Formula  Space group  Functional  Result
La2Ni4CuP3  P-4m2  r²SCAN  first-neighbor distance r(Ni–Cu) 2.33 angstrom; first-neighbor distance r(Ni–P) 2.33 angstrom; first-neighbor distance r(La–Ni) 3.08 angstrom
C14H17BrN2  P21  r²SCAN+rVV10  first-neighbor distance r(H–N) 1.02 angstrom; first-neighbor distance r(C–H) 1.08 angstrom; closest C–C contact distance 1.39 angstrom; first-neighbor distance r(H–Br) 2.26 angstrom